Computed values

Task: estimate the PBEsol result for NaLi3S6 (space group Cm).
Answer: mean interatomic distance between sodium and its 8 nearest neighbouring atoms 2.993 angstrom and mean interatomic distance between lithium and its 8 nearest neighbouring atoms 2.845 angstrom